Calculated properties

According to PBEsol, corundum-type Ga₂O₃ has a lattice constant a of 4.998 Å, a lattice constant c of 13.44 Å, a density of 6.425 g/cm³, a mean distance to the nearest neighbour of 1.929 Å and a shortest distance between two atoms of 1.929 Å. Experiment gives it a = 4.982, c = 13.433 Å (α (corundum)) and a density of 6.44 g/cm³ (alpha).
At the PBE+D3 level, neutral gallium on the aluminum site (GaAl) in rhombohedral GaAlO₃ in R32 (40-site supercell, all Δμ = 0 relative to the elemental phases) (remark: doubtful: it includes the strain energy of another functional's geometry) shows a defect formation energy of 3.01 eV.